Calculated properties

crystal; symmetry; functional; magnitude of CQ(Cl) [MHz]; max. NQR freq. (Cl) [MHz]
TaI₂Cl₂; No. 71; r2SCAN+rVV10; 10.4; 5.21